Simulation summary

indium(III) antimonide-I(110) surface, 6.9 Å thick by GGA-PBEsol -> mean nearest-neighbor separation 2.824 angstrom, distance between the top and bottom atomic planes of the slab 5.165 angstrom, minimum atomic pair distance r_min 2.814 angstrom
MnRbSb(100) surface (space group P4/nmm), 9.2 Å thick by GGA-PBEsol (remark: not the ground state) -> mean nearest-neighbor separation 2.900 angstrom, distance between the top and bottom atomic planes of the slab 7.779 angstrom, minimum atomic pair distance r_min 2.577 angstrom